{"formula": "a-InGaZnO4 at a low density of 5.24 g/cm³", "case": "Ga atom (bonded to 4 O; 2.99 Å from the defect) at interstitial H (charge -1; as H on metal; nearest metals Zn at 1.6 Å, Zn at 1.7 Å, Ga at 3.0 Å, In at 3.1 Å and Zn at 3.1 Å)", "xc": "r²SCAN", "remark": "such values missed their lab check; a learned potential made the glass; usually not the lowest form at this charge; includes a lasting rearrangement of the glass", "⁷¹Ga quadrupole coupling constant (C_Q) [MHz]": 19.3, "EFG asymmetry parameter η": 0.45}